Simulation summary

PBEsol run on La4ZrN5 (space group I4/m, #87) finished: DOS within ~0.2 eV of EF = 0.207 states/eV per atom, isotropic shear modulus μ (Hill approximation) = 75.78 GPa, polycrystalline Young's modulus (Hill) = 193.3 GPa, elastic tensor component C11 = 251.1 GPa, elastic tensor component C12 = 98.89 GPa, elastic tensor component C13 = 89.86 GPa
r2SCAN run on SnZn6S7 (space group R3m) finished: formation enthalpy = -0.84 eV/atom